{"formula": "CaHfO6RuSr", "sg": "I-4", "xc": "MACE-MPA-0 (machine-learned potential)", "remark": "doubtful: the cell and its end members may not have kept one structure", "energy relative to the composition-weighted average of Sr2HfRuO6 and Ca2HfRuO6 in their I4/m forms [meV/atom]": 2.674}